Computed values

r2SCAN gives Au-197 Mossbauer data on AuSc₃Zn₈ in R3m a ΔEQ(Au) of -0.04 mm/s, an Au-site Vzz of -0.41 ×10²¹ V/m² and an EFG asymmetry parameter η at the Au site of 0.00. HSE06 gives chalcopyrite MgGeP₂ (001) covered by tetragonal AlInAs₂ (001) [zincblende (100)] (remark: not checked against measurements) an Ec(AlInAs₂) - Ec(MgGeP₂) of -0.15 eV. HSE06 predicts that holes in SmIr3B2 in P6/mmm has a thermopower S with 1e+18 carriers/cm³ at 900 K of -15 uV/K, a thermopower S with 1e+19 carriers/cm³ at 900 K of -15 uV/K, a thermopower S with 1e+20 carriers/cm³ at 900 K of -15 uV/K and a thermopower S with 1e+21 carriers/cm³ at 900 K of -14 uV/K. r2SCAN+SOC gives CoInNi₁₄ in Amm2 a magnetocrystalline anisotropy coefficient of 0.090 MJ/m³, a magnetocrystalline anisotropy energy of 0.0067 meV per magnetic atom, a magnetic anisotropy field HK of 0.32 T, a magnetic hardness parameter of 0.47 and a BH_max limit of 101 kJ/m³. r2SCAN with HSE06 band edges predicts that V_Mo in double perovskite Ba₂MgMoO₆ has a full width at half maximum of the emission band at room temperature for electron capture at charge +2 of 0.64 eV. r2SCAN with HSE06 band edges predicts that Hᵢ in CdSO₄·H₂O in P2₁/c has a transition level ε(1−/1+) measured down from the CBM of 1.53 eV. r2SCAN+rVV10 gives Cl₅Cs₂FOs in I4mm an absolute value of the nuclear quadrupole coupling constant of osmium of 627 MHz and a highest NQR transition frequency for Os of 313 MHz. r2SCAN gives Li4Mg2HgTl in P-4m2 an absolute value of the nuclear quadrupole coupling constant of mercury of 4.79 MHz and a highest NQR transition frequency for Hg of 2.39 MHz. GW (G0W0@HSE06) gives Ag₂GeSTe₂ in Cmc2₁ a theoretical min. direct gap of 1.18 eV, a theoretical SOC-corrected band gap of 0.96 eV and a theoretical spin-orbit-corrected direct band-gap energy of 1.12 eV. r2SCAN+rVV10 gives Sb(0001) on Si3N4(10−10) (α-silicon nitride structure) (remark: this method failed its lab check) an ideal work of separation (W_sep) of 0.37 J m⁻², a work of adhesion (limited to the metal's work of cohesion) of 0.37 J m⁻² and a Young's contact angle of 76 deg. r2SCAN+SOC predicts that Au₂Pd₈Rh in C2/m has a magnetocrystalline anisotropy coefficient of 0.15 MJ/m³, a magnetocrystalline anisotropy energy of 0.16 meV per magnetic atom and a magnetic anisotropy field HK of 1.3 T. r2SCAN+SOC gives MnSe₄Sn₃ in Cmmm a Mn orbital moment for magnetization along [0.06 1 0] of 0.012 μB and a Mn orbital moment for magnetization along [1 −0.03 0] of 0.015 μB. r2SCAN+SOC predicts that Ni₄Rh in I4/m has a magnetocrystalline anisotropy coefficient of -0.089 MJ/m³ and a magnetocrystalline anisotropy energy of -0.0063 meV per magnetic atom. r2SCAN with HSE06 band edges gives Mn_Zn in tri-α-PbO2-type O₆Ta₂Zn (Δμ at the growth limit of lowest defect ΔHf) a formation energy with the Fermi level at midgap of -0.16 eV. r2SCAN with HSE06 band edges predicts that Sc on Al's site in ScAl3N4 in Cm (site 2a at 0.75 0 0.42, in the growth that favours it most) has a defect formation energy of the 0 charge state for EF at the valence band edge of 0.58 eV. r2SCAN predicts that Ni2Si in P-62m has a first (lowest) plasmon energy of 18.48 eV and a spectral width of the hyperbolic regime of 0.00 eV. r2SCAN+rVV10 shifted to the HSE06 gap gives InKSe in Cmcm an index of refraction at 589 nm of 2.13. HSE06+SOC predicts that holes in 2-MnP₄ has a thermopower S with 1e+18 carriers/cm³ at 600 K of 737 uV/K, a thermopower S with 1e+19 carriers/cm³ at 600 K of 539 uV/K, a thermopower S with 1e+20 carriers/cm³ at 600 K of 344 uV/K and a thermopower S with 1e+21 carriers/cm³ at 600 K of 164 uV/K. r2SCAN predicts that AuPt₃Sn₄Sr₂ in P4̄m2 has an Au-site Vzz of 3.29 ×10²¹ V/m² and an EFG asymmetry parameter η at the Au site of 0.00. r2SCAN predicts that Os-189 Mossbauer data on B₄Os₄U in I4₁/acd has a quadrupolar coupling constant at the Os nucleus of 8.08 mm/s, an Os-site Vzz of 11.3 ×10²¹ V/m² and an EFG asymmetry parameter η at the Os site of 0.49. r2SCAN with HSE06 band edges gives Si_Al in Al₃Cs₂F₁₂Li in R3̄m (Δμ at the growth limit of lowest defect ΔHf) a formation energy with the Fermi level at midgap of -0.35 eV. r2SCAN shifted to the HSE06 gap+SOC predicts that Bi₂F₂Rb₂S₃ in C2/m has an α_direct at λ = 589 nm of 7.9 per μm. r2SCAN gives Ge₅Pt₂Y₅ in C2/m a Pt-site Vzz of 39.3 ×10²¹ V/m² and an EFG asymmetry parameter η at the Pt site of 0.08. r2SCAN gives amorphous BaO/GaN (remark: a learned potential made the glass) a dielectric layer mass density of 5.281 g cm⁻³ and an insulator's high-frequency relative permittivity ε∞ of 3.736.